Calculated properties

hybrid DFT (HSE06) predicts that RuPt (space group P4/mmm) has a density of states within about 0.4 eV of the Fermi level of 1.032 states/eV per atom and a highest zone-centre vibration of the computed cell of 218.2 cm⁻¹.

r2SCAN+D3(BJ)-ATM predicts that Nb8Te3Se (space group I4mm) has a density of states within about 0.4 eV of the Fermi level of 0.585 states/eV per atom and an energy of mixing from Nb2Se and Nb2Te in the P4/nmm structure of 1.816 meV/atom.

rev-vdW-DF2 gives La4SnS3 (space group I4/mmm) a density of states within about 0.4 eV of the Fermi level of 0.400 states/eV per atom.

DFT (r2SCAN) gives YRh2AlGa (space group Fmm2) a density of states within about 0.4 eV of the Fermi level of 0.458 states/eV per atom, a highest zone-centre vibration of the computed cell of 361.4 cm⁻¹ and an energy of mixing from YRh2Ga2 and YRh2Al2 in the I4/mmm structure of -7.071 meV/atom.

hybrid DFT (HSE06) predicts that CaMgRh2N2 (space group Fmmm) has a density of states within about 0.4 eV of the Fermi level of 0.319 states/eV per atom, a highest zone-centre vibration of the computed cell of 859.0 cm⁻¹ and an energy of mixing from CaRhN and MgRhN in the P42/mmc structure of 25.04 meV/atom.

hybrid DFT (HSE06) gives AlNiPt2 (space group P4/mmm) a density of states within about 0.4 eV of the Fermi level of 0.278 states/eV per atom, a spin polarisation near the Fermi level of -42.07 % and a largest spin moment on one atom of 1.077 μB.

DFT (r2SCAN) gives Ta2NbSi (space group Ama2) a density of states within about 0.4 eV of the Fermi level of 0.917 states/eV per atom and a highest zone-centre vibration of the computed cell of 267.4 cm⁻¹.

r2SCAN+D3(BJ) gives SrAu2AgZn2 (space group C2/m) a density of states within about 0.4 eV of the Fermi level of 0.338 states/eV per atom.